DFT results

formula; symmetry; method; result
BaSn₃; P6₃/mmc; r2SCAN; states at Fermi level with spin-orbit coupling 0.40 per eV per atom
Cs₂MgSe₂; Ibam; HSE06; "calculated least direct gap 3.62 eV; calculated band gap with spin-orbit coupling 3.32 eV"
Y₃S₄; I4/mmm; r2SCAN; "interband ε2 (3 eV) 2.3; interband ε2 (5 eV) 5.3"
Na2Mo2O5(SeO3)2; C2/c; r2SCAN; formation energy -1.70 eV/atom